First-principles data

We ran optB88-vdW//r2SCAN+rVV10 on the reaction Mo(NMe2)3* + H2 → MoH(NMe2)2* + HNMe2 on O-bound tris(dimethylamido)molybdenum fragment from the reaction of Mo(NMe2)4 with surface O-H (byproduct HNMe2) on amorphous SiO₂ having 4.1 OH per nm² (1.45 nm² cell) (remark: not checked against measurements; a structure isn't fully relaxed; one patch of a glass that a learned potential made; the adsorbed molecule has a nearly broken bond; the slab has a lower form) and found that its barrier height measured from the adsorbed state is 1.08 eV. When the reaction SiH3Me → SiH2Me* + H* (opening one of the surface's Si-Si bonds; SiH3Me = methylsilane) on 2×1-reconstructed Si(100) with both atoms of each dimer terminated by one Cl apiece (1.18 nm² cell) is calculated with r2SCAN+rVV10 (remark: this method missed its lab check on barriers; a higher saddle may lie on the way), the barrier height measured from the adsorbed state is 2.16 eV and the ETS relative to the separated reactants is 1.96 eV.